Within r2SCAN+rVV10, rock salt Al0.75Sc0.25N with P on 2.08% of the anion sites (stress-free, one quasi-random Al36Sc12PN47 cell) is found to have a crystal volume per cation-sublattice site of 18.45 Å3. Within harmonic transition-state theory on r2SCAN+rVV10//rev-vdW-DF2, the dissociation of adsorbed MoOCl<sub>4</sub> into adsorbed MoOCl<sub>3</sub> and Cl on B-precovered Mo(321) (16.2 B atoms per nm²) (periodic surface cell of 1.11 square nanometres) (remark: the same calculation in rev-vdW-DF2 missed its lab check on clean surfaces' barriers; it may split as it lands; the search may have missed a lower arrangement of the layer; may be too fast, as any rise to the separated fragments isn't counted) is found to have a log10(k<sub>1</sub>/s⁻¹), forward step, T = 200 °C of 12.4, a log10(k<sub>1</sub>/s⁻¹), forward step, T = 300 °C of 12.4 and a log10(k<sub>1</sub>/s⁻¹), forward step, T = 400 °C of 12.4. Within HSE06 on r2SCAN+rVV10 geometries, monoclinic Hf<sub>0.5</sub>Zr<sub>0.5</sub>O<sub>2</sub>, space group P21/c, doped with lutetium (6.25% of cation sites) and containing 1.56% compensating oxygen vacancies (on a (001) polar-phase template at +2% epitaxial strain, in its own energetically favored orientation, one Hf<sub>15</sub>Zr<sub>15</sub>Lu<sub>2</sub>O<sub>63</sub> quasirandom configuration) (remark: not checked against measurements) is found to have a highest occupied electronic level measured from that of the polar Pca2_1 film, with energies lined up at the anions of 0.09 eV and an anion-aligned conduction band edge, with the polar Pca21 film's conduction band edge as zero of 0.12 eV. Within r2SCAN ΔSCF on r2SCAN+rVV10 geometries, a C atom (bonded to O and 3 C; one of 4 alike) of intact adsorbed Hf(OtBu)4 on amorphous Al<sub>2</sub>O<sub>3</sub> surface at a coverage of 7.2 OH per nm² (surface coverage 0.45 nm⁻²) (remark: not checked against measurements; one small patch, and a learned potential made the glass; the surface is metastable, as it has a lower form; partly dissociated, with a bond stretched by over 18%; a bond of the surface opens) is found to have a core-level C 1s binding-energy shift (relative to C bonded to O and 3 C in gaseous Hf(OtBu)4) of -0.39 eV, an initial-state part of the C 1s shift (relative to C bonded to O and 3 C in gaseous Hf(OtBu)4) of 0.24 eV and a final-state (screening) part of the C 1s shift (relative to C bonded to O and 3 C in gaseous Hf(OtBu)4) of -0.63 eV. the aqueous conversion of [Mn(C2H7O7P2)(H2O)4]⁺ (octahedral, sextet, ligand bound by 2 phosphoryl O, protonated at alcohol O and phosphoryl O ×3) to [Mn(C2H7O7P2)(H2O)3]⁺ (octahedral, sextet, ligand bound by 1 alcohol OH and 2 phosphoryl O, protonated at coordinated alcohol O and phosphoryl O ×3) (balanced by liquid water; ligand, in any protonation state: 1-hydroxyethane-1,1-diphosphonate) was studied in ωB97M-V/SMD//B3LYP-D4 with no outer waters (remark: not checked against measurements), where its standard Gibbs energy change at 25 °C equals 7.9 kJ mol⁻¹. the reaction IrF6* → IrF5* + F* on Al/Ir-terminated IrAl(110) precovered with 7.8 H per nm² (1.02 nm² cell) was studied in harmonic transition-state theory on optB88-vdW//rev-vdW-DF2 (remark: the same calculation in rev-vdW-DF2 missed its lab check on clean surfaces' barriers; the layer rearranges into a higher form than its reference, and a lower one may exist; may be too fast, as any rise to the separated fragments isn't counted), where its log10 of the reactive sticking probability at 300 °C, assuming no blocking by the layer equals 0.0. near-interface C_O plus H in an a-HfO<sub>2</sub>/a-InGaZn<sub>4</sub>O<sub>7</sub> stack (0.2 Å into the a-HfO<sub>2</sub> from interface 1) was studied in HSE06 (remark: one site in one model; includes a wider rearrangement of the stack; the passivant doesn't stay bonded at the defect; not checked against measurements), where its binding energy relative to interstitial H 5.8 Å into amorphous InGaZn<sub>4</sub>O<sub>7</sub>, bound positive, Fermi level at the amorphous InGaZn<sub>4</sub>O<sub>7</sub> conduction band edge equals 0.11 eV. Within PBEsol ΔSCF on HSE06 geometries, an O atom (bonded to 2 Si at 1.62 Å with an angle of 138°; 2.2 Å from the defect's centre; 1.8 Å into the amorphous SiO2 from the interface) at a Si dangling bond (backed by two O and one Si) with added Cl (charge 0; 1.8 Å into the amorphous SiO2 from the interface) in a stack of SiO2 on Si0.75Ge0.25(110) strained to Si (remark: atoms' shifts narrowly missed their lab check; one small model of the interface) is found to have an O 1s XPS peak shift toward higher binding energy from the average position inside the amorphous SiO<sub>2</sub> before the defect is introduced of -0.46 eV, a ΔE<sub>init</sub>(O 1s) relative to the mean binding energy inside defect-free a-SiO<sub>2</sub> of 0.18 eV and a core-hole screening part of the oxygen 1s XPS peak shift from the mean position inside the defect-free amorphous SiO<sub>2</sub> layer of -0.64 eV.